Simulation summary

Formula, Symmetry, System, Theory, Remark, Result, experiment
TiW2NbSi4, Pmm2, "neutral Ti-on-W antisite (next to 4 Nb, 6 Si and 2 W), 32-atom cell, from the pure elements", DFT-PBEsol, -, formation energy -1.3 eV, -
LuF3(11-20) surface, P-3m1, 5.8 Å thick, DFT-PBE, -, electron affinity (EA) 1.7 eV, -
HfTiSn2S8, C2/m, -, DFT-PBE, -, crystallographic density Dx 4.284 g/cc; avg. NN distance rNN 2.511 Å; cell length a 12.56 Å; cell length b 7.416 Å; unit-cell parameter c 7.166 Å; β (conventional cell) 123.2 deg, -
AgCuAl, C2/m, -, EAM (force field), doubtful: it relaxed to a cell whose proportions differ from the given one's by over 8%, bulk modulus B 122 GPa, -
WMo2Si6, C222, -, DFT-PBE, -, lowest optical-branch frequency at the BZ center (negative for an imaginary mode) 166.5 1/cm, -
MnCo2(0001) surface, P-3m1, 11.9 Å thick, DFT-PBE, doubtful, Fermi-level density of states 1.589 states/eV per atom, -
HfSnS2Se2, -, "Cl on the S site in a sheet, dopant: Cl, 8.33%", DFT-r2SCAN, -, "thickness d from the bottommost to the topmost atom 3.190 Å; ⟨dNN⟩ (dopant site, 3-fold coordination) 2.810 Å; relative variation of the area per atom 0.747 %", -
LaSi2TaO8, I-4m2, "(100) surface, 10.3 Å film", DFT-PBE, -, electron affinity (EA) 4.0 eV, -
TaNb2Ru9, P-3m1, "(0001) surface, 20.0 Å film", MACE-MPA-0 (machine-learned potential), -, surface formation energy 2.2 J m⁻², -
AlGa3P4, P-43m, -, PET-MAD-S 1.6 (machine-learned potential), -, frequency of the highest optical mode at Γ in the computed cell 422.4 1/cm; formation energy referenced to the F-43m phases of AlP and GaP 1.399 meV/atom, -
theta-Al2O3, C2/m, "(100) surface, 17.4 Å film", MACE-MPA-0 (machine-learned potential), -, surface formation energy 0.6 J m⁻², Al2O3 (phase not stated): mean surface energy = 0.905 J/m² (face)
RuIr(11-20) surface, P-6m2, 8.1 Å thick, DFT-PBEsol, -, surface formation energy 3.7 J m⁻², -
MoW2S6, Cm, -, PBE+D3(BJ), -, V/N 17 Å3/atom, -
Hf3ZrTe3S2Se3, Cm, -, PBE+D3(BJ), -, ΔEf -1.2 eV per atom, -
Sn3S4Se2, Cm, "2D form, layer number N = 1", HSE06@PBE, doubtful, IP 6.6 eV, -
Nb, Im-3m, "substitutional vanadium atom, 1 out of 32", DFT-PBE, -, substitutional energy 0.2 eV, -